Computed values

r²SCAN+rVV10 run on thallium copper oxide (TlCu3O2) (P-3m1) finished: calculated band-gap energy = 0.34 eV
HSE run on InGe2TaO8 (C2/c) finished: calculated band-gap energy = 5.06 eV
HSE run on NaLuSnO4 (Pnma) finished: calculated band-gap energy = 3.62 eV
HSE run on thallium mercury tin sulfide (Tl2HgSnS4) (I-42m) finished: calculated band-gap energy = 1.50 eV
GGA-PBE run on KAu5 (P6/mmm) finished: calculated band-gap energy = 0.00 eV
GGA-PBEsol run on potassium bismuth copper sulfide (KBi2CuS4) (P2/m) finished: calculated band-gap energy = 0.50 eV
DD-r²SCANH run on Si2O(BO3)2 (P-3) finished: calculated band-gap energy = 10.45 eV
HSE run on TlCuRh2Se4 (R3m) finished: calculated band-gap energy = 0.11 eV
r²SCAN run on Ca2(PO4)Br (Pbcm) finished: calculated band-gap energy = 5.25 eV
HSE run on rubidium scandium indium oxide (Rb2ScInO4) (P-3m1) finished: calculated band-gap energy = 4.21 eV
evGW0 run on P2O5 (Fdd2) finished: calculated band-gap energy = 10.22 eV; vs experiment: P2O5 (amorphous): optical gap 8.6 eV (UV absorption edge)
GGA-PBEsol run on Pb2BiF7 (Cm) finished: calculated band-gap energy = 4.59 eV
HSE run on calcium bismuth vanadium oxide (Ca2BiVO6) (Cmc21) finished: calculated band-gap energy = 4.21 eV
r²SCAN run on cesium tantalum niobium sulfide (CsTaNbS4) (P21/m) finished: calculated band-gap energy = 0.00 eV
HSE06+D3 run on Sn2OS (P4/nmm) finished: calculated band-gap energy = 1.62 eV
HSE run on TaON (P213) finished: calculated band-gap energy = 3.65 eV; vs experiment: TaON (P21/c): band gap 2.5 eV (approximate value)
HSE run on rock-salt CsH (Fm-3m) finished: calculated band-gap energy = 3.26 eV; vs experiment: band gap 4.4 eV (at zero pressure)
HSE run on palladium gallium chloride (PdGaCl5) (Pnna) finished: calculated band-gap energy = 2.80 eV
r²SCAN run on Be2PI (Pna21) finished: calculated band-gap energy = 2.58 eV
HSE run on Cd2Sb2O7 (Fd-3m) finished: calculated band-gap energy = 2.32 eV
HSE run on rubidium gallium hydride (RbGaH2) (Pnma) finished: calculated band-gap energy = 1.85 eV
HSE run on anorpiment (As2S3) (P-1) finished: calculated band-gap energy = 2.64 eV; vs experiment: As2S3 (amorphous, glass): band gap 2.4 eV (approximate value)
r²SCAN run on BaPd3 intermetallic (R-3m) finished: calculated band-gap energy = 0.00 eV
r²SCAN run on rhodium zinc germanide (Rh3Zn2Ge) (P-3m1) finished: calculated band-gap energy = 0.00 eV
r²SCAN run on potassium lead fluoride (KPbF3) (R3c) finished: calculated band-gap energy = 4.61 eV
HSE run on KGeBr3 (R3c) finished: calculated band-gap energy = 2.33 eV
HSE run on potassium gold zirconium telluride (K2Au2ZrTe4) (C2/m) finished: calculated band-gap energy = 0.00 eV
r²SCAN run on B1 CeAs finished: calculated band-gap energy = 0.00 eV
r²SCAN+rVV10 run on thallium barium fluoride (Tl2BaF4) (I4/mmm) finished: calculated band-gap energy = 3.60 eV
HSE run on Rb2TaSbO6 (Fm-3m) finished: calculated band-gap energy = 3.94 eV
r²SCAN run on NaSi(CN2)N (Pbca) finished: calculated band-gap energy = 4.65 eV
HSE run on GaGe14VO32 (Cmmm) finished: calculated band-gap energy = 2.52 eV